| compound | symmetry | theory | result | experimental value |
|---|---|---|---|---|
| layered alpha-LiAlO2 | - | r2SCAN+D4 | density 3.46 g/cm³; energy above competing phases -87 meV/atom | density = 3.401 g/cm³ (α) |
| Ba3OBr4 | Amm2 | r2SCAN | density 4.58 g/cm³; energy above competing phases 171 meV/atom; cohesive energy 4.30 eV/atom | - |
| Lu2RuTl | P4/mmm | r2SCAN | density 12.43 g/cm³; energy above competing phases -53 meV/atom; cohesive energy 4.77 eV/atom; states at Fermi level 0.37 per eV per atom | - |
| KIn2P2 | P2/m | r2SCAN | density 3.86 g/cm³; energy above competing phases 86 meV/atom; cohesive energy 2.87 eV/atom | - |
| ReGa3 | Cmmm | r2SCAN | density 8.86 g/cm³; energy above competing phases 33 meV/atom; cohesive energy 4.12 eV/atom; states at Fermi level 0.14 per eV per atom | - |
| TiCuSn | P6_3mc | r2SCAN | density 7.57 g/cm³; energy above competing phases 8 meV/atom; cohesive energy 4.16 eV/atom; states at Fermi level 0.44 per eV per atom | - |
| KAcPo2 | P-3m1 | r2SCAN+rVV10 | density 6.46 g/cm³; energy above competing phases 42 meV/atom; cohesive energy 3.87 eV/atom | - |
| Cs2TlAsO3 | R3m | r2SCAN | density 5.52 g/cm³; energy above competing phases 42 meV/atom; cohesive energy 3.59 eV/atom | - |